Computed values

## monoclinic CaCuF3 [No. 10]
PBE results
remark: without LO-TO splitting
highest optical phonon frequency at Γ: 535 cm-1

## orthorhombic YScAlN3 [No. 44]
PET-OMat-S (machine-learned potential) results
remark: without LO-TO splitting
highest optical phonon frequency at Γ: 595 cm-1